With rev-vdW-DF2//r2SCAN+rVV10, we obtain for SiMe3Cl adsorbed on amorphous SiO2 with 4.1 Si-CH3 per nm² (coverage 0.69 per nm², intact) (remark: not checked against measurements; one small patch, and a learned potential made the glass) an adsorption energy (negative if bound) of -0.42 eV. Calculations on CH4 on bare beta-Si3N4(0001) (non-dissociative adsorption, θ = 0.67 nm⁻²) with r2SCAN+rVV10 (remark: not checked against measurements; the surface is metastable, as it has a lower form; at best metastable, as a reacted form is lower in r2SCAN+rVV10) yield an adsorption energy (negative if bound) of -0.40 eV. Calculations on atomic F adsorbed on hydroxylated α-Al2O3(1-102), with 4.1 terminal OH and 4.1 bridging OH per nm² (adsorbate loading of 0.82 per nm²) with RPBE-D3//r2SCAN+rVV10 (remark: not checked against measurements; a bond of the surface opens) yield an adsorption energy (negative if bound) of -3.12 eV and an energy of adsorption from half an isolated F2 molecule of -2.14 eV. Calculations on CF2 on clean Mo(110) (non-dissociative adsorption, θ = 0.89 nm⁻²) with r2SCAN+rVV10 (remark: this method missed its lab check; at best metastable, as a reacted form is lower in r2SCAN+rVV10) yield an adsorption energy (negative if bound) of -2.70 eV. Calculations on HCl adsorbed on Al/Ni-terminated NiAl(110) precovered with 8.5 Cl per nm² (0.94 nm² cell) with RPBE//rev-vdW-DF2 (remark: the same calculation in rev-vdW-DF2 missed its lab check on clean surfaces) yield an adsorption energy E_ads (negative = bound) of 0.04 eV and a shift in adsorption energy vs. the clean surface (positive if weaker) of 0.04 eV. Calculations on ZnEt2 adsorbed on hydroxylated monoclinic HfO2(-111), with 2.3 terminal OH and 2.3 bridging OH per nm² (non-dissociative adsorption, θ = 0.76 nm⁻²) with RPA@PBEsol//r2SCAN+rVV10 (remark: not checked against measurements) yield an adsorption energy (negative if bound) of -1.25 eV. Calculations on BMe3 adsorbed on bare Si(100), with buckled dimers (p(2×2)) (non-dissociative adsorption, θ = 0.85 nm⁻²) with ωB97M-V//r2SCAN+rVV10 (remark: the same calculation in r2SCAN+rVV10 missed its lab check; at best metastable, as a reacted form is lower in r2SCAN+rVV10) yield an adsorption energy (negative if bound) of -0.57 eV. Calculations on SO2 adsorbed on bare cubic TaN(100), distorted (coverage 0.65 per nm², intact) with vdW-DF2 (remark: the same calculation in r2SCAN+rVV10 missed its lab check; distant slab atoms move, so it may depend on the cell's size; the thin slab distorts; the surface is metastable, as it has a lower form) yield an adsorption energy (negative if bound) of -3.27 eV. With RPBE//rev-vdW-DF2, we obtain for SiH2I2/TaSi2(10-12) (Si-terminated) (remark: the same calculation in rev-vdW-DF2 missed its lab check; some starts fell apart, so it may be short-lived) an adsorption energy E_ads (negative = bound) of 0.06 eV and a formation energy relative to HI(g), SiH4(g) and H2(g) of -1.17 eV. Calculations on SiClI3 adsorbed on Si-terminated hexagonal MoSi2(10-11) with r2SCAN+rVV10//rev-vdW-DF2 (remark: the same calculation in rev-vdW-DF2 missed its lab check) yield an adsorption energy E_ads (negative = bound) of -0.72 eV and a formation energy ΔEf with respect to gaseous HCl, SiH4, HI and H2 of -3.58 eV. With HSE06-D3//r2SCAN+rVV10, we obtain for B2H6 on the clean bixbyite Y2O3(111) surface (non-dissociative adsorption, θ = 0.52 nm⁻²) (remark: not checked against measurements; at best metastable, as a reacted form is lower in r2SCAN+rVV10) an adsorption energy (negative if bound) of -0.71 eV. With r2SCAN+rVV10//rev-vdW-DF2, we obtain for CH3NCH2 on Si-terminated tetragonal WSi2(112) (remark: the same calculation in rev-vdW-DF2 missed its lab check; the surface itself rearranges) an adsorption energy E_ads (negative = bound) of -1.87 eV and a formation energy relative to CH4(g), NH3(g) and H2(g) of 1.62 eV. Calculations on Hdmap adsorbed on Ni/Si-terminated NiSi(010) (axes b < a < c) (Hdmap: 1-dimethylamino-2-propanol) with rev-vdW-DF2 (remark: this method missed its lab check) yield an adsorption energy E_ads (negative = bound) of -1.35 eV and a formation energy ΔEf with respect to gaseous CH4, H2O, NH3 and H2 of 3.16 eV. With rev-vdW-DF2, we obtain for AlCl3 adsorbed on the Al/Co termination of CoAl(110) (remark: this method missed its lab check; some starts fell apart, so it may be short-lived) an adsorption energy E_ads (negative = bound) of -1.95 eV and a formation energy referenced to solid Al and gas-phase HCl and H2 of -4.95 eV. With RPBE, we obtain for atomic Br adsorbed on bare Rh(111) (coverage 1.01 per nm²) (remark: the same calculation in r2SCAN+rVV10 missed its lab check) an adsorption energy (negative if bound) of -2.82 eV and an energy of adsorption from half an isolated Br2 molecule of -1.70 eV. With rev-vdW-DF2//r2SCAN+rVV10, we obtain for SiH2I2 adsorbed on bare amorphous InGaZnO4 (coverage 0.86 per nm², intact) (remark: not checked against measurements; one small patch, and a learned potential made the glass; at best metastable, as a reacted form is lower in r2SCAN+rVV10) an adsorption energy (negative if bound) of -1.28 eV. With RPBE, we obtain for atomic Cl adsorbed on bare β-Mo2N(001) (coverage 0.69 per nm²) (remark: the same calculation in r2SCAN+rVV10 missed its lab check; the surface is metastable, as it has a lower form; a bond of the surface opens) an adsorption energy (negative if bound) of -3.76 eV and an energy of adsorption from half an isolated Cl2 molecule of -2.46 eV. Calculations on cyclo[CH2CH2CH2CH2CH2CH2CH2CH2] on the Si termination of PtSi(011) (axis setting b < a < c) with rev-vdW-DF2 (remark: this method missed its lab check) yield an adsorption energy E_ads (negative = bound) of -0.58 eV and a ΔEf [CH4(g)/H2(g) reference] of 4.88 eV. With optB88-vdW//rev-vdW-DF2, we obtain for Al(C2H5)3/Al3Ta(110) (Al-terminated) (remark: the same calculation in rev-vdW-DF2 missed its lab check; some starts fell apart, so it may be short-lived) an adsorption energy E_ads (negative = bound) of -1.39 eV and a formation energy referenced to solid Al and gas-phase CH4 and H2 of 2.81 eV. Calculations on iPrOH adsorbed on AlN(0001), with NH2 on three in four of the top Al atoms and NH3 on the rest (non-dissociative adsorption, θ = 1.00 nm⁻²) with RPBE-D3//r2SCAN+rVV10 (remark: not checked against measurements; the slab has an unscreened polarization field) yield an adsorption energy (negative if bound) of -0.48 eV. With rev-vdW-DF2, we obtain for HfCp2Cl2 adsorbed on bare TiN(100) (non-dissociative adsorption, θ = 0.86 nm⁻²) (remark: the same calculation in r2SCAN+rVV10 missed its lab check; the program warned about an electronic state) an adsorption energy (negative if bound) of -1.01 eV. With r2SCAN+rVV10//rev-vdW-DF2, we obtain for cyclo[CH(CH(CH3)2)CH2CH2CH(CH3)CH2CH2] adsorbed on Ru(10-11) (remark: the same calculation in rev-vdW-DF2 missed its lab check) an adsorption energy E_ads (negative = bound) of -1.53 eV and a ΔEf [CH4(g)/H2(g) reference] of 5.57 eV. With HSE06-D3//r2SCAN+rVV10, we obtain for MoO2Cl2 adsorbed on bare bixbyite In2O3(111) (coverage 0.56 per nm², intact) (remark: not checked against measurements; at best metastable, as a reacted form is lower in r2SCAN+rVV10) an adsorption energy (negative if bound) of -2.11 eV. With HSE06-D3//r2SCAN+rVV10, we obtain for TiCl4 adsorbed on hydroxylated monoclinic ZrO2(-111), with 2.3 terminal OH, 2.3 bridging OH and 2.3 H2O per nm² (coverage 0.75 per nm², intact) (remark: not checked against measurements; partly dissociated, with a bond stretched by over 18%; a bond of the surface opens) an adsorption energy (negative if bound) of -2.74 eV.